Computed values

Q: What does PBE give for alpha-cristobalite SiO2 [P41212] (remark: doubtful: it includes the strain energy of another functional's geometry)?
A: The total energy with respect to the Ima2 structure is -4.05 meV per atom.